At the LAK on r²SCAN geometries level, a Ga atom (neighbours O at 1.91, 1.92, 2.04 and 2.08 Å; nearest metal In at 2.99 Å; 2.21 Å from the defect) with the most spin in its sphere at an O vacancy (charge +1; the missing O was bonded to 1 In and 2 Ga; nearest metals Ga at 2.2 Å, In at 2.3 Å, Ga at 2.9 Å, In at 2.9 Å and Zn at 3.6 Å) in a-InGaZnO4 (remark: a learned potential made the glass; this form is never the stable one in HSE06) shows a s contribution to the local spin moment in the PAW sphere of 0.063 electrons, an atomic p spin population (PAW sphere) of 0.064 electrons and a local d spin magnetization in the PAW sphere of 0.012 electrons.